Calculated properties

Q: What does DFT (LDA) give for trigonal BiGaO6Te [P312] (remark: doubtful: it includes the strain energy of another functional's geometry)?
A: The formation enthalpy is -1.73 eV per atom.

Q: What does DFT (LDA) give for an atomically thin sheet of monoclinic Br6Mg2Ni [C2/m] (1-layer slab) (remark: doubtful: it includes the strain energy of another functional's geometry)?
A: The formation enthalpy is -1.34 eV per atom.

Q: What does MS0 give for monoclinic CdHgMgO3 [Cc] (remark: doubtful: it includes the strain energy of another functional's geometry)?
A: The formation enthalpy is -1.36 eV per atom.

Q: What does r²SCAN+rVV10 give for NaLiMnI4 [I-4]?
A: The formation enthalpy is -1.34 eV per atom.

Task: estimate the DFT-PBEsol result for trigonal Be2MgN2 [P-3m1].
Answer: formation enthalpy -1.14 eV per atom

Q: What does DFT (LDA) give for monoclinic AlGaS3 [Cc] (remark: doubtful: it includes the strain energy of another functional's geometry)?
A: The formation enthalpy is -0.95 eV per atom.

Q: What does hybrid DFT (HSE06) give for rhombohedral Br2Li4NNa [R-3m]?
A: The formation enthalpy is -1.04 eV per atom.

Q: What does hybrid DFT (HSE06) give for rhombohedral Ga4HgP4Se [R3m]?
A: The formation enthalpy is -0.45 eV per atom.

Q: What does WC give for monoclinic BaHfS4Sr [P2_1/m] (remark: doubtful: it includes the strain energy of another functional's geometry)?
A: The formation enthalpy is -2.06 eV per atom.

Task: estimate the r²SCAN+SOC result for MgAu5Cu4 [P4/mmm] (remark: doubtful: it includes the strain energy of another functional's geometry).
Answer: formation enthalpy -0.18 eV per atom

Task: estimate the hybrid DFT (HSE06) result for orthorhombic GaLa2Rh2 [Cmce] (remark: doubtful: it includes the strain energy of another functional's geometry).
Answer: formation enthalpy -0.94 eV per atom

Q: What does r²SCAN+rVV10 give for tetragonal AuIn2Ni2 [P4/mbm]?
A: The formation enthalpy is -0.14 eV per atom.

Task: estimate the hybrid DFT (HSE06) result for monoclinic Cl4HgK2 [C2/m].
Answer: formation enthalpy -1.47 eV per atom

Q: What does HSE06+D3(BJ) give for monoclinic HfSbSe4 [C2/m] (remark: doubtful: it includes the strain energy of another functional's geometry)?
A: The formation enthalpy is -0.81 eV per atom.

Task: estimate the r²SCAN+D3(BJ)-ATM result for monoclinic Ge3S4Si [Cm] (remark: doubtful: it includes the strain energy of another functional's geometry).
Answer: formation enthalpy -0.38 eV per atom

Task: estimate the DFT-PBEsol result for tetragonal Co2NiPd [I-4m2].
Answer: formation enthalpy 0.07 eV per atom

Q: What does OFR2 give for rhombohedral MgN2Ti [R-3m] (remark: doubtful: it includes the strain energy of another functional's geometry)?
A: The formation enthalpy is -1.58 eV per atom.

Task: estimate the hybrid DFT (HSE06) result for hexagonal N2PSnZr4 [P-6m2] (remark: doubtful: it includes the strain energy of another functional's geometry).
Answer: formation enthalpy -1.41 eV per atom

Q: What does r²SCAN+D3(BJ)-ATM+SOC give for SrPtCuAl5 [Imm2] (remark: doubtful: it includes the strain energy of another functional's geometry)?
A: The formation enthalpy is -0.59 eV per atom.

Task: estimate the vdW-DF-cx result for hexagonal Cu4Ga6Y [P-6m2] (remark: doubtful: it includes the strain energy of another functional's geometry).
Answer: formation enthalpy -0.21 eV per atom

Task: estimate the DFT-PBEsol result for monoclinic Cd3Mg2Te6Zn [Cm].
Answer: formation enthalpy -0.52 eV per atom

Q: What does vdW-DF-C09 give for monoclinic Pt3S5Te [Cm] (remark: doubtful: it includes the strain energy of another functional's geometry)?
A: The formation enthalpy is -0.49 eV per atom.

Task: estimate the DFT-PBEsol result for Nb5VMo6Si4 [C2].
Answer: formation enthalpy -0.47 eV per atom

Task: estimate the r²SCAN+SOC result for rhombohedral Ru3Sb2Ti2 [R3m] (remark: doubtful: it includes the strain energy of another functional's geometry).
Answer: formation enthalpy -0.65 eV per atom

Q: What does r²SCAN+D3(BJ) give for hexagonal Ga4MgSr [P-6m2]?
A: The formation enthalpy is -0.39 eV per atom.

Q: What does hybrid DFT (HSE06) give for MgSeO4 [I-4] (remark: doubtful: it includes the strain energy of another functional's geometry)?
A: The formation enthalpy is -1.43 eV per atom.
As measured, MgSeO4 (phase not stated) has a formation enthalpy of -968.51 kJ/mol, or -1.673 eV/atom (298 K).

Q: What does DFT (r2SCAN) give for orthorhombic CoPTi [Pnma]?
A: The formation enthalpy is -1.15 eV per atom.

Task: estimate the WC result for chalcopyrite AlCuSe2 (remark: doubtful: it includes the strain energy of another functional's geometry).
Answer: formation enthalpy -0.61 eV per atom

Q: What does DFT-PBEsol give for tetragonal RuSi2Ti2 [P4/mbm]?
A: The formation enthalpy is -0.84 eV per atom.

Task: estimate the PET-MAD-S 1.6 (machine-learned potential) result for hexagonal BaCu2Mg [P6_3/mmc].
Answer: formation enthalpy -0.04 eV per atom

Task: estimate the DFT-PBEsol result for BiGaO3 [Pnma].
Answer: formation enthalpy -1.56 eV per atom

Task: estimate the BEEF-vdW result for CsTiTe2 [C2/c] (remark: doubtful: it includes the strain energy of another functional's geometry).
Answer: formation enthalpy -0.92 eV per atom